Cu2CdHfSe2Te2 (Fmm2, #42) (using the Cu2CdTiSe2Te2 cell parameters) was studied in HSE, where its theoretical smallest direct gap equals 1.704 eV.

Within MS2, CdGa2Te4 (P-42m) is found to have a theoretical smallest direct gap of 0.887 eV.

Within LAK, Ag6TaNbS8 (P-4m2, #115) is found to have a theoretical smallest direct gap of 2.085 eV.

When unstrained KBr (rock salt, Fm-3m) is measured, the band gap is 7.4 eV (mostly low-temperature values). rock salt KBr (Fm-3m, #225) (under uniaxial strain of -1.5% in the [111] direction) was studied in DD-RSH-CAM, where its theoretical smallest direct gap equals 7.615 eV.

C4H4Br2 (P-1) was studied in r2SCAN+D3(BJ), where its theoretical smallest direct gap equals 2.971 eV.

Cu2ZnTiS4 (Pmn2_1, #31) was studied in HSE, where its theoretical smallest direct gap equals 2.030 eV and its hole mass (harmonic mean over directions) equals 0.810 m_e.

Within r²SCAN, Al3In2N5 (Immm, #71) is found to have a theoretical smallest direct gap of 2.713 eV.

Within HSE, Fe4Sb4Se3S (P1, #1) (under 10 GPa pressure) is found to have a theoretical smallest direct gap of 1.660 eV.

Within HSE, Al3BNP3 (Cm, #8) is found to have a theoretical smallest direct gap of 0.986 eV and a median energy of the optical transitions of 5.826 eV.

LiAlO2 (R3m) was studied in r²SCAN, where its theoretical smallest direct gap equals 2.767 eV.

double perovskite MgLa2GeO6 (under biaxial strain of -3% in the (0001) plane) was studied in DD-PBE0, where its theoretical smallest direct gap equals 6.428 eV.

Within sX-LDA, Ga2Al3AsSb4 (Cm) (-2% uniaxial strain along [010]) is found to have a theoretical smallest direct gap of 0.781 eV.